First-principles data

CuNpSe2 (P21/c); r²SCAN; bulk modulus 66 GPa